{"formula": "Co4NiAl5", "sg": "#123", "xc": "DFT-PBEsol", "near-Fermi-level density of states (DOS, window half-width ≈ 0.2 eV) [states/eV per atom]": 0.510, "shear modulus (VRH average) [GPa]": 97.97, "polycrystalline Young's modulus (Hill) [GPa]": 250.6, "stiffness matrix element C11 [GPa]": 297.1, "stiffness matrix element C12 [GPa]": 115.2, "stiffness matrix element C13 [GPa]": 162.7}
{"formula": "Rh7Sn3", "sg": "#12", "xc": "DFT-r2SCAN", "near-Fermi-level density of states (DOS, window half-width ≈ 0.2 eV) [states/eV per atom]": 0.593}
{"formula": "Hf5ZrGa2O2", "sg": "#38", "xc": "DFT (LDA)", "near-Fermi-level density of states (DOS, window half-width ≈ 0.2 eV) [states/eV per atom]": 0.531}
{"formula": "Sc5Co", "sg": "#12", "case": "+0.5% biaxial strain in the (001) plane", "xc": "GAM", "near-Fermi-level density of states (DOS, window half-width ≈ 0.2 eV) [states/eV per atom]": 1.343}
{"formula": "AgHgF3", "sg": "#221", "xc": "DFT-r2SCAN", "near-Fermi-level density of states (DOS, window half-width ≈ 0.2 eV) [states/eV per atom]": 0.126}
{"formula": "Ta3CP", "sg": "Cmcm", "xc": "DFT-r2SCAN", "near-Fermi-level density of states (DOS, window half-width ≈ 0.2 eV) [states/eV per atom]": 0.471}
{"formula": "Pb2Ti2O5", "sg": "#123", "xc": "PBEsol+U", "near-Fermi-level density of states (DOS, window half-width ≈ 0.2 eV) [states/eV per atom]": 0.157}
{"formula": "ZrPd2In5", "sg": "#139", "xc": "rMS-RPBEl", "near-Fermi-level density of states (DOS, window half-width ≈ 0.2 eV) [states/eV per atom]": 0.257}
{"formula": "HfCoNiSi2", "sg": "Cccm", "case": "+1.2% biaxial strain in the (001) plane", "xc": "DFT-r2SCAN", "near-Fermi-level density of states (DOS, window half-width ≈ 0.2 eV) [states/eV per atom]": 0.537, "strain energy per atom [meV atom⁻¹]": 4.579, "average in-plane stress (tensile positive) [GPa]": 4.719}
{"formula": "Au2InSb2", "sg": "P63/mmc", "xc": "DFT-PBEsol", "remark": "doubtful", "near-Fermi-level density of states (DOS, window half-width ≈ 0.2 eV) [states/eV per atom]": 0.357}
{"formula": "SrCaIrPtSn4", "sg": "Amm2", "case": "-1% biaxial strain in the (001) plane", "xc": "HISS", "near-Fermi-level density of states (DOS, window half-width ≈ 0.2 eV) [states/eV per atom]": 0.280, "strain energy per atom [meV atom⁻¹]": 3.026, "average in-plane stress (tensile positive) [GPa]": -2.171}
{"formula": "VRe", "sg": "#74", "xc": "vdW-DF3-opt1", "near-Fermi-level density of states (DOS, window half-width ≈ 0.2 eV) [states/eV per atom]": 0.551, "mean carrier speed at the Fermi energy [10⁵ m/s]": 5.725}